Simulation summary

With ωB97M-V//ωB97X-D3(BJ), we obtain for gaseous 4-ClC6H4NH2 (name: 4-chloroaniline) a C(2p) character of the hole left by vertical ionisation of 63 %, a N(2p) character of the hole left by vertical ionisation of 24 %, a Cl(3p) character of the hole left by vertical ionisation of 10 % and an RMS radius of the orbital vacated by vertical ionization of 2.3 Å.
With ωB97M-V//ωB97X-D3(BJ), we obtain for gaseous ZnMe2(py) (name: dimethyl(pyridine)zinc) a C(2p) character of the hole left by vertical ionisation of 86 %, a C(2s) character of the hole left by vertical ionisation of 7 %, a fraction of the vertically ionized orbital outside the occupied free-atom shells of 4 % and an RMS radius of the orbital vacated by vertical ionization of 2.0 Å.